DFT (r2SCAN) predicts that AlCo$_4$Zr (F-43m) has an interband ε2 (0.5 eV) of 91, an interband ε2 (0.75 eV) of 58, an interband ε2 (1 eV) of 53, an interband ε2 (1.25 eV) of 38, an interband ε2 (1.5 eV) of 28 and an interband ε2 (2 eV) of 22.
DFT (r2SCAN) gives Ir$_{12}$Si$_7$Y$_2$ (P-3) an interband ε2 (0.5 eV) of 41, an interband ε2 (0.75 eV) of 30, an interband ε2 (1 eV) of 29, an interband ε2 (1.25 eV) of 32, an interband ε2 (1.5 eV) of 32 and an interband ε2 (2 eV) of 23.
DFT (r2SCAN) gives BaIr$_5$Si$_3$ (Cmcm) an interband ε2 (0.5 eV) of 60, an interband ε2 (0.75 eV) of 46, an interband ε2 (1 eV) of 41, an interband ε2 (1.25 eV) of 36, an interband ε2 (1.5 eV) of 23 and an interband ε2 (2 eV) of 17.
r2SCAN+rVV10 predicts that NaGaGeTe3 (Cmcm) has an interband ε2 (3 eV) of 18 and an interband ε2 (5 eV) of 8.8.
r2SCAN+rVV10 predicts that ZnGa3Sb4 (I-42m) has an interband ε2 (0.5 eV) of 1.4, an interband ε2 (0.75 eV) of 5.9, an interband ε2 (1 eV) of 7.5, an interband ε2 (1.25 eV) of 5.6, an interband ε2 (1.5 eV) of 2.8 and an interband ε2 (2 eV) of 6.4.
DFT (r2SCAN) predicts that Mg$_2$Sc$_2$Ti (I4/mmm) has an interband ε2 (3 eV) of 13 and an interband ε2 (5 eV) of 3.2.
DFT (r2SCAN) gives HfMg$_3$Pt$_4$ (Pmma) an interband ε2 (0.5 eV) of 41, an interband ε2 (0.75 eV) of 59, an interband ε2 (1 eV) of 51, an interband ε2 (1.25 eV) of 35, an interband ε2 (1.5 eV) of 30 and an interband ε2 (2 eV) of 19.
DFT (r2SCAN) predicts that InIr$_2$Zr (Pmmm) has an interband ε2 (3 eV) of 17 and an interband ε2 (5 eV) of 14.